DFT results

GW (G₀W₀@r2SCAN) gives BaSbF7 [#2] a theoretical electronic band gap of 8.02 eV.
hybrid DFT (HSE06) gives Y4Se2S [R-3m] a theoretical electronic band gap of 0.00 eV.
hybrid DFT (HSE06) gives BiUSe4 [C2/m] a theoretical electronic band gap of 1.68 eV.
hybrid DFT (HSE06) predicts that Mg2CrV3O8 [#148] has a theoretical electronic band gap of 2.77 eV.
hybrid DFT (HSE06) gives K3(B12H12)I [R-3m] a theoretical electronic band gap of 5.89 eV.
hybrid DFT (HSE06) predicts that ScCrF5 [P21/c] has a theoretical electronic band gap of 4.61 eV.
DFT (r2SCAN) predicts that CsEu(SeO4)2 [R-3] has a theoretical electronic band gap of 0.75 eV.
DFT (r2SCAN) predicts that Ti3Au2 [#139] has a theoretical electronic band gap of 0.00 eV.